Calculated properties

formula  space group  case  theory  solution energy of F on the C site [eV]  heat of solution of fluorine on the carbon sublattice at the solubility limit [eV]  volume change per F atom substituting for C [Å³]
AlNb$_{4}$C$_{3}$ MAX phase  -  isolated F solute atom  r²SCAN  -2.75  2.24  4.4
Ta2VC2  R-3m  dilute F solute  r²SCAN  -1.69  2.61  3.2